## Ta6Nb (10-10) (R-3, No. 148), slab thickness = 10.6 Å
r2SCAN results
electron work function: 4.40 eV

## KLuO2 (11-20) (P6_3/mmc, No. 194), slab thickness = 5.0 Å
optPBE-vdW results
EA: 2.03 eV

## Ta5Nb2, film, in (101) orientation,, slab thickness ca. 10 Å, Miller indices {710} in the underlying cubic lattice, W substitution at the outermost Ta positions
HSE06 results
electron work function: 3.74 eV

## orthorhombic europium(II) iodide (001) (Pbca, No. 61), slab thickness = 8.1 Å
HSEsol results
max. atomic spin moment ms: 6.984 μ_B

## NbIrZn (P-62m, No. 189), Li_Zn, substitution level 1/9
r²SCAN+SOC results
remark: doubtful: it includes the strain energy of another functional's geometry
substitutional energy: 0.67 eV

## Ag3Al (C2/c), (001) surface, 7.0 Å film
r²SCAN+D3(BJ) results
remark: doubtful
DOS near EF (about ±0.2 eV): 0.427 states/eV per atom

## Cs2MgMnF6 (P4/mmm, No. 123)
r2SCAN results
remark: doubtful
me*: 3.93 mₑ

## ZrPdSi (P31m, No. 157), Ga_Si (next to 6 Pd and 3 Zr), substitution level 1/9
MS-PBEl results
DOS near EF (about ±0.4 eV): 0.478 states/eV per atom

## Hf4InGaN2 (P-6m2), C substituting for N, 1 in 8
r2SCAN results
cell length a: 3.228 Å
unit-cell parameter c: 14.31 Å
mean distance between the dopant and its 6 nearest neighbours: 2.248 Å
volume change per atom: 0.552 %

## Ba4Pd8SbS15 (Cm)
r2SCAN results
cell length a: 13.74 Å
unit-cell edge length b: 13.77 Å
unit-cell parameter c: 8.150 Å

## Pb3SnSe3Te (Amm2, No. 38), neutral V_Pb (next to 5 Se and 1 Te), 32-atom host supercell
r2SCAN results
mean outward NN displacement Δr around the defect: 0.012 Å
maximum change in position of a host atom: 0.284 Å

## Nb3WMo6 (P21/m)
PET-OMAD-S (machine-learned potential) results
volume per atom: 15.9 Å3/atom

## Zr5S8 (R-3m, No. 166), neutral V_Zr (site 2 of 3), supercell size: 26 atoms, chemical potential limit: Zr-rich
r²SCAN+D3(BJ) results
ΔEf: 2.83 eV

## ordered Ga0.75Al0.25As (P3m1, No. 156)
PBEsol results
computed Eg: 0.57 eV
lab value: Ga0.75Al0.25As (alloy, F-43m): band gap = 1.81 eV (film, 300 K, direct, reflectivity)

## thallium carbodiimide (P-1, No. 2), neutral N_C (site 2 of 2), 30-atom cell, μi = μi(pure element)
LDA results
remark: doubtful: it includes the strain energy of another functional's geometry
ΔEf: 1.15 eV

## ZrSnSe4 (Pmn2_1, No. 31), Ta_Zr, substitution level 1/4
rVV10 results
DOS near EF (about ±0.4 eV): 0.312 states/eV per atom